monoclinic S$_{8}$SnTi$_{2}$W (space group C2/m) by r2SCAN → density of states within about 0.4 eV of the Fermi level 0.348 states/eV per atom
tetragonal CoTa$_{8}$ (space group I4/mmm), (110) facet, 13.5 Å thick film by optB88-vdW → density of states within about 0.2 eV of the Fermi level 0.944 states/eV per atom